Simulation summary

Q: What does PET-OMat-S (machine-learned potential) give for W$_2$RuPt (I4/mmm)?
A: The energy of formation is -0.16 eV per atom.

Task: estimate the HSE12s+SOC result for Zr$_2$NbIn (P4/mmm).
Answer: calculated band gap 0.00 eV

Task: estimate the DFT (PBEsol) result for Ta$_\text{Sc}$ in discandium carbide (Sc$_2$C) (P$\bar{3}$m1) (1 in every 18 substituted).
Answer: substitution energy 0.07 eV

Task: estimate the DFT (PBEsol) result for neutral Sb$_\text{Ca}$ in Ca$_2$Pd$_3$Sb$_2$ (C2/m) (28-atom host supercell).
Answer: density of states within about 0.4 eV of the Fermi level 0.409 states/eV per atom

Task: estimate the r2SCAN+D3(BJ) result for neutral V$_\text{Au}$ in K$_2$AuAgO$_4$ (Amm2) (32-atom cell, μ$_i$ = μ$_i$(pure element)) (remark: doubtful: it relaxed to a cell whose proportions differ from the given one's by over 8%).
Answer: defect formation energy 4.65 eV

Q: What does DFT-LDA give for a (110)-oriented Sn$_3$AsTe$_2$ surface (I4/mmm) (6.1 Å slab)?
A: The work function is 4.58 eV.

Task: estimate the r2SCAN meta-GGA result for neutral Sc$_\text{Au}$ in ScAu$_4$Zn$_3$ (P4/mmm) (32-atom cell, μ$_i$ = μ$_i$(pure element)).
Answer: defect formation energy -0.16 eV

Task: estimate the r2SCAN meta-GGA result for Pd$_\text{Ir}$ in MgMoIr$_2$ (P4/mmm) (1 in every 16 substituted).
Answer: lattice constant a 2.857 Å, lattice constant c 7.307 Å, mean distance from the doped site to its 12 nearest neighbours 2.786 Å and change in volume per atom 0.179 %